Q: What does r²SCAN+rVV10 with HSE06 band edges give for a F4̄3m NdPdBi (100)/Fm3̄m PbSe (100) junction (remark: 4f levels left out)?
A: The ΔE_v (NdPdBi relative to PbSe) is 1.07 eV and the ΔE_c (NdPdBi relative to PbSe) is 0.974 eV.

Q: What does r²SCAN+rVV10 give for P4₂/mnm RuO₂ (100)/I4̄2d ZnGeP₂ (110)?
A: The d_min (film–substrate) is 1.60 Å and the dipole-induced potential shift at the interface is 1.01 eV.

Task: estimate the r²SCAN+rVV10 result for P6₃/mmc V₂GaC (0001)/Fd3̄m Ge (111).
Answer: d_min (film–substrate) 2.48 Å and dipole-induced potential shift at the interface -0.0217 eV

Q: What does r²SCAN+rVV10 with HSE06 band edges give for a P3̄m1 HfS₂ (0001)/Immm Sr₂PdO₃ (001) junction?
A: The ΔE_v (HfS₂ relative to Sr₂PdO₃) is -0.216 eV and the ΔE_c (HfS₂ relative to Sr₂PdO₃) is -0.400 eV.